Simulation summary

compound & case & method & remark & stable charge state at the a-La₂O₃ VBM [e] & q at EF = E_CBM of amorphous La₂O₃ [e] \\
\hline
O vacancy with added NH near the interface of amorphous La₂O₃ on amorphous SiO₂ & in the amorphous La₂O₃, 1.8 Å away from interface 1 & HISS & one site in one model; shallow levels aren't counted; the passivant doesn't stay bonded at the defect; includes a wider rearrangement of the stack; a more oxidized form may be more stable; its depth differs with its charge & 6 & -2 \\
oxygen vacancy near the a-La₂O₃/a-HfO₂ interface & site in the amorphous La₂O₃ film, 5.8 Å off interface 2, CN = 4 (La) & hybrid DFT (HSE06) & one site in one model; shallow levels aren't counted; includes a wider rearrangement of the stack; a lower structure may be missing & 2 & 0.00 \\